| Crystal | Symmetry | System | Functional | Remark | Result |
|---|---|---|---|---|---|
| Cu2MgCa3 | P4/mmm, no. 123 | biaxially strained by +0.5% in the (100) plane | r2SCAN meta-GGA | without LO-TO splitting | highest Γ-point phonon frequency 206 cm⁻¹ |
| Zn2HgCd2Se5 | R3m, no. 160 | - | Stillinger-Weber (force field) | without LO-TO splitting | highest Γ-point phonon frequency 315 cm⁻¹ |
| MgTe | R-3m, no. 166 | +1% strain applied along the [11-20] axis | HSE06+BSE | - | index of refraction n at a wavelength of 589 nm accounting for electron-hole attraction 2.636 |
| AlBN2 | P-4m2, no. 115 | biaxially strained by +2% in the (001) plane | LDA (VWN) | - | calculated band gap 2.69 eV |
| Mn3Ni | Pm-3m | - | GAM | doubtful: a missing or small moment may come from starting with too little spin, or none | enthalpy of formation 0.48 eV per atom |
| AlPtSr2 | R3m, no. 160 | - | r2SCAN meta-GGA | without LO-TO splitting | highest Γ-point phonon frequency 300 cm⁻¹ |
| Ca8Pd3Au | P422 | - | r²SCAN+D3(BJ)-ATM | - | volume 27.5 Å^3/atom |
| AlNiCuHf | P6_3mc, no. 186 | - | r2SCAN meta-GGA | - | enthalpy of formation -0.51 eV per atom |
| BiZnHf | I4/mmm, no. 139 | - | r2SCAN meta-GGA | - | lowest optical-branch frequency at the BZ center (negative for an imaginary mode) 63.24 cm⁻¹ |
| Zn3Be2S2Te3 | R3m, no. 160 | - | DFT (PBEsol) | - | elastic tensor component C13 35.15 GPa; elastic tensor component C33 127.5 GPa; elastic tensor component C44 28.23 GPa; Poisson's ratio (Voigt–Reuss–Hill average) 0.288; vL (polycrystal) 4.540 km/s; shear sound speed (polycrystalline) 2.478 km/s |
| Fe6BSiGe | P-6, no. 174 | - | DFT (PBEsol) | - | mixing energy relative to Fe6BGe2 and Fe6BSi2 in the P-62m structure -0.374 meV per atom; Poisson's ratio (Voigt–Reuss–Hill average) 0.302; vL (polycrystal) 6.638 km/s; shear sound speed (polycrystalline) 3.533 km/s; elastic Debye temperature θD 533.7 K |
| NbRb2CsSe3Te | Cm, no. 8 | +3% strain applied along the [010] axis | HISS | - | calculated band gap 2.93 eV |
| GaCo2Y3 | P4/mmm, no. 123 | biaxially strained by -2.25% in the (001) plane | r2SCAN meta-GGA | - | lowest optical-branch frequency at the BZ center (negative for an imaginary mode) 80.48 cm⁻¹ |
| FePdPt2 | P4/mmm | +0.75% uniaxial strain along [110] | N12 | - | volume 14.3 Å^3/atom |
| Al2In2SbAs3 | P-4m2, no. 115 | +1.5% strain applied along the [001] axis | vdW-DF3-opt2 | - | volume 27.5 Å^3/atom |
| Y4ScN5 | I4/m, no. 87 | - | r2SCAN meta-GGA | - | volume 14.0 Å^3/atom |
| Sn3PtS4Se2Te2 | P1 | - | r²SCAN+D3(BJ) | - | enthalpy of formation -0.44 eV per atom |
| W5Ta | Cmmm, no. 65 | -2.4% strain applied along the [001] axis | r²SCAN+D3(BJ) | - | calculated band gap 0.00 eV |
| WFe3 | Pm-3m | - | OFR2 | - | density of states within about 0.2 eV of the Fermi energy 0.890 states/eV per atom; mean Fermi velocity ⟨vF⟩ 3.408 10⁵ m/s; spin polarisation near the Fermi level -33.17 %; maximum spin magnetic moment on a single atom 0.854 μ_B |
| AlPd2Y | P6_3/mmc, no. 194 | P = 12 GPa | DFT-LDA | - | calculated band gap 0.00 eV |
| Zn3Hg2S2Te3 | Imm2, no. 44 | +1% strain applied along the [100] axis | Stillinger-Weber (force field) | without LO-TO splitting | highest Γ-point phonon frequency 412 cm⁻¹ |
| Al2ZnTe4 | P-42m, no. 111 | - | DFT (PBEsol) | - | volume 29.6 Å^3/atom |
| RhPtAl2 | I4/mmm | - | DFT (PBEsol) | - | enthalpy of formation -1.02 eV per atom |
| ZnPb4S3Se2 | I4mm, no. 107 | - | r2SCAN meta-GGA | - | calculated band gap 0.60 eV |
| BiLi6Sb | P4/mmm, no. 123 | - | DFT-LDA | - | mixing energy relative to Li3Sb and Li3Bi in the Fm-3m structure 1.808 meV per atom |
| TlHg2AgSe2S2 | Cm, no. 8 | - | r²SCAN+SOC | - | calculated band gap 0.00 eV |
| Sc2Hg2Au2TeS5 | P1, no. 1 | - | r²SCAN+SOC | - | electron effective mass m* 0.83 m₀ |
| SiGe4C | P3m1, no. 156 | P = 6 GPa | r2SCAN meta-GGA | without LO-TO splitting | highest Γ-point phonon frequency 676 cm⁻¹ |
| CuV | Cmmm, no. 65 | - | AM05 | - | volume 12.3 Å^3/atom |
| Lu2PdAl6 | P-3m1 | - | PET-MAD-S 1.6 (machine-learned potential) | - | elastic tensor component C44 38.78 GPa; Poisson's ratio (Voigt–Reuss–Hill average) 0.278; vL (polycrystal) 4.915 km/s; shear sound speed (polycrystalline) 2.723 km/s; elastic Debye temperature θD 344.1 K |
| CuPt2Mo | P4/mmm, no. 123 | - | HSE06 hybrid DFT | doubtful: it includes the strain energy of another functional's geometry | enthalpy of formation -0.33 eV per atom |
| Ti3ZrS8 | P1, no. 1 | - | DFT (PBEsol) | doubtful: the gap is so narrow that the bands may be crossed or inverted | calculated band gap 0.04 eV |